hydroxylated monoclinic ZrO2(-111) surface (4.5 bridging OH/nm²), F atom (in ClF; bonded to Cl) of reacted ClF3 (split into ClF (on O) and 2 × F (on Zr)), coverage = 0.75/nm2
functional: r²SCAN on r²SCAN+rVV10 geometries
remark: other products may be lower
initial-state Bader charge of F (no core hole): -0.57 e
Q_Bader of F (final state, incl. core-hole charge): 0.04 e
increase in the adsorbate's Bader electron population with the core hole (an overestimate of the charge transfer): 0.44

bare RuAl (110) substrate, F atom (bonded to Al and Ru of the surface) of reacted WF6 (split into F4W (on Al and Ru) and 2 × F (on Al and Ru)), coverage = 1.00/nm2
functional: r²SCAN on r²SCAN+rVV10 geometries
remark: other products may be lower
initial-state Bader charge of F (no core hole): -0.81 e
Q_Bader of F (final state, incl. core-hole charge): -0.09 e
increase in the adsorbate's Bader electron population with the core hole (an overestimate of the charge transfer): 0.40

an extra F atom in amorphous TiSi, in one cell, at the most stable site, with nearby atoms Ti 1.98, Ti 2.12, Ti 2.20, Ti 2.26 Å away
functional: DFT-r2SCAN
remark: a most stable site has a host atom moved to another place, and a lower one may have been missed; a learned potential made the glass
atoms-in-molecules (AIM) net charge on the F atom: -0.84 e
rough estimate of the partial volume of fluorine: 9.8 Å³
Δr_max over all host atoms (found for Si): 1.85 Å

fluorinated m-HfO2(-111) at a coverage of 18.3 F atoms nm⁻², surface F atom (bonded to Hf; 0.5 Å below the adsorbate-free surface's top heavy atom) beside intact adsorbed acetic acid, coverage = 0.76/nm2
functional: r²SCAN on r²SCAN+rVV10 geometries
remark: the surface is metastable, as it has a lower form; a bond of the surface opens
initial-state Bader charge of F (no core hole): -0.68 e
Q_Bader of F (final state, incl. core-hole charge): 0.04 e

an extra F atom in amorphous Ta36Si14N50, in one cell, at the most stable site, with nearby atoms Si 1.70, Ta 2.20, N 2.45 Å away
functional: DFT-r2SCAN
remark: a learned potential made the glass
atoms-in-molecules (AIM) net charge on the F atom: -0.88 e
rough estimate of the partial volume of fluorine: 7.1 Å³
Δr_max over all host atoms (found for N): 0.72 Å

bare (0001) surface of α-Al2O3, F atom (bonded to Mo; F-Mo 1.85 Å) of intact adsorbed MoF6, coverage = 0.73/nm2
functional: r²SCAN on r²SCAN+rVV10 geometries
remark: partly dissociated, with a bond stretched by over 18%; at best metastable, as a reacted form is lower; a bond of the surface opens; less sure, as electrons probably drifted into a level that the hole pulls down; a charge-transfer final state, so the main line may lie higher
Q_Bader of F (final state, incl. core-hole charge): 0.06 e
increase in the adsorbate's Bader electron population with the core hole (an overestimate of the charge transfer): 0.49

Al [Fm-3m, #225], interstitial F, energetically preferred site, F with 4 neighboring Al
functional: DFT-r2SCAN
QTAIM atomic charge q(F): -1.10 e
V_Bader(F): 10.6 Å³

β-Si3N4(0001) termination carrying 6.0 NH2 + 6.0 NH per nm², F atom (in F5Mo; bonded to Mo; F-Mo 1.90 Å; one of 4 alike) of the adsorbed product of the step N-H* + MoF6 → N-MoF5* + HF, coverage = 0.67/nm2
functional: r²SCAN on r²SCAN+rVV10 geometries
remark: the product may have lower forms
initial-state Bader charge of F (no core hole): -0.65 e
Q_Bader of F (final state, incl. core-hole charge): 0.02 e
increase in the adsorbate's Bader electron population with the core hole (an overestimate of the charge transfer): 0.25
range (max − min) of F 1s shifts over like atoms in the initial-state approximation: 0.28 eV

a-SiO2 (4.1 OH/nm²), F atom (in F5W; bonded to W; one of 5 alike) of reacted WF6 (split into F5W (on O) and F (on Si)), coverage = 0.69/nm2
functional: r²SCAN on r²SCAN+rVV10 geometries
remark: one small patch, and a learned potential made the glass; the surface is metastable, as it has a lower form; other products may be lower
initial-state Bader charge of F (no core hole): -0.58 e
range (max − min) of F 1s shifts over like atoms in the initial-state approximation: 0.46 eV

clean Si(100)-p(2×2) with buckled dimers, F atom (bonded to Ta, and to Si of the surface) of intact adsorbed TaF5, coverage = 0.85/nm2
functional: r²SCAN on r²SCAN+rVV10 geometries
remark: partly dissociated, with a bond stretched by over 18%
initial-state Bader charge of F (no core hole): -0.86 e
Q_Bader of F (final state, incl. core-hole charge): -0.09 e
increase in the adsorbate's Bader electron population with the core hole (an overestimate of the charge transfer): 0.21

amorphous InGaZnO4 with 6.9 OH per nm², F atom (bonded to Zn and Ga of the surface) of reacted NF3 (split into FNO (with O from the slab, with no bond to the surface), F (on Ga and Zn) and F (on Ga)), coverage 0.86 per nm²
functional: r²SCAN on r²SCAN+rVV10 geometries
remark: one small patch, and a learned potential made the glass; the surface is metastable, as it has a lower form; other products may be lower
initial-state Bader charge of F (no core hole): -0.76 e
Q_Bader of F (final state, incl. core-hole charge): -0.02 e
increase in the adsorbate's Bader electron population with the core hole (an overestimate of the charge transfer): 0.27

clean CoSi2(111) surface with Si–Co–Si trilayer termination, F atom (bonded to C; F-C 1.34 Å; one of 2 alike) of intact adsorbed hexafluorobutadiene, coverage = 0.91/nm2
functional: r²SCAN on r²SCAN+rVV10 geometries
remark: at best metastable, as a reacted form is lower
initial-state Bader charge of F (no core hole): -0.65 e
Q_Bader of F (final state, incl. core-hole charge): 0.04 e
increase in the adsorbate's Bader electron population with the core hole (an overestimate of the charge transfer): 0.49